{"formula": "Ag2HgSiS3Se", "sg": "Cm", "case": "(010) surface, 7.9 Å film", "xc": "SCAN+rVV10", "VBM depth below vacuum [eV]": 6.3}
{"formula": "Sc2Se3(0 0 1) surface", "sg": "Fddd", "case": "17.1 Å film", "xc": "N12", "VBM depth below vacuum [eV]": 4.9}
{"formula": "Br6CsPbTl(11-20) surface", "sg": "P312", "case": "11.3 Å film", "xc": "HSE06", "VBM depth below vacuum [eV]": 7.1}
{"formula": "ZnBi2F12", "case": "O substituting for F (site 2 of 6) in a sheet, 2.78% O", "xc": "LDA", "VBM depth below vacuum [eV]": 9.6}
{"formula": "AlGa2O6Sc(0 0 1) surface", "sg": "C2/c", "case": "5.2 Å film", "xc": "r²SCAN+rVV10", "VBM depth below vacuum [eV]": 7.3}
{"formula": "Rb2S4ScY", "case": "thin film exposing the (11-20) face, about 8 Å thick, with K for the outermost Rb", "xc": "MS0", "VBM depth below vacuum [eV]": 4.8}
{"formula": "Al2AsB2P3(11-20) surface", "sg": "P3m1", "case": "8.8 Å film", "xc": "r2SCAN", "VBM depth below vacuum [eV]": 5.2}
{"formula": "As2K2PbSn(11-20) surface", "sg": "P3m1", "case": "6.3 Å film", "xc": "r2SCAN", "VBM depth below vacuum [eV]": 3.5}
{"formula": "BiSbSe2Te", "sg": "P21/m", "case": "ultrathin sheet, 1 layer", "xc": "HISS+SOC", "VBM depth below vacuum [eV]": 6.1}
{"formula": "AlBInSb3(0 1 0) surface", "sg": "Imm2", "case": "8.3 Å film", "xc": "HSE06", "VBM depth below vacuum [eV]": 4.5}
{"formula": "Br2Pb3S2", "case": "thin film exposing the (001) face, about 8 Å thick (on the ordered crystal's own axes), with I for the outermost Br", "xc": "WC", "VBM depth below vacuum [eV]": 5.2}
{"formula": "CdZn3Se2Te2", "sg": "Cm", "case": "(010) surface, 8.4 Å film", "xc": "HSE06", "VBM depth below vacuum [eV]": 6.1}
{"formula": "Zr2N2O", "sg": "I4/mmm", "case": "(100) surface, 8.0 Å film", "xc": "HISS", "VBM depth below vacuum [eV]": 5.8}
{"formula": "Al2AsP(11-20) surface", "sg": "R-3m", "case": "7.2 Å film", "xc": "SCAN+rVV10", "VBM depth below vacuum [eV]": 4.9}
{"formula": "CeCl6Cs2(1 1 1) surface", "sg": "Fm-3m", "case": "18.3 Å film", "xc": "r²SCAN+D4", "VBM depth below vacuum [eV]": 7.3}
{"formula": "S7Se3W5", "sg": "Cm", "case": "ultrathin sheet, 2 layers", "xc": "r²SCAN+D3(BJ)-ATM+SOC", "remark": "doubtful", "VBM depth below vacuum [eV]": 5.2}
{"formula": "As3In5NSb(11-20) surface", "sg": "R3m", "case": "8.4 Å film", "xc": "r2SCAN", "VBM depth below vacuum [eV]": 5.1}
{"formula": "NaGaAs", "sg": "C2/m", "case": "(001) surface, 7.1 Å film", "xc": "vdW-DF-C09", "VBM depth below vacuum [eV]": 2.9}
{"formula": "B2NP", "sg": "Pmc21", "case": "(110) surface, 5.0 Å film", "xc": "HSE06", "VBM depth below vacuum [eV]": 5.9}
{"formula": "Lu2TlF7", "sg": "Cmmm", "case": "(100) surface, 6.9 Å film", "xc": "HISS", "VBM depth below vacuum [eV]": 9.3}
{"formula": "I2La2Pb", "sg": "R-3m", "case": "ultrathin sheet, 1 layer", "xc": "LDA", "VBM depth below vacuum [eV]": 4.4}
{"formula": "HgTe4Zn3(0 1 0) surface", "sg": "Cm", "case": "4.4 Å film", "xc": "r2SCAN", "VBM depth below vacuum [eV]": 5.5}
{"formula": "MgNaSb(1 0 0) surface", "sg": "P4/nmm", "case": "11.5 Å film", "xc": "r²SCAN+D4", "VBM depth below vacuum [eV]": 4.4}
{"formula": "Ca2NF", "sg": "Fd-3m", "case": "(001) surface, 7.4 Å film", "xc": "PBEsol+D3(BJ)", "VBM depth below vacuum [eV]": 2.3}